| Crystal | Case | Theory | Remark | ¹¹⁵In C_Q [MHz] |
|---|---|---|---|---|
| low-density amorphous InGaZnO4 (5.53 g/cm³) | In atom (bonded to 4 O; 3.66 Å from the defect) at interstitial H (charge +1; as a hydroxyl; nearest metals Zn at 2.4 Å, Zn at 2.5 Å, Zn at 2.7 Å, In at 3.1 Å and Ga at 3.4 Å) | LAK on r2SCAN geometries | such values missed their lab check, which had only other elements; a learned potential made the glass; includes a lasting rearrangement of the glass | -248 |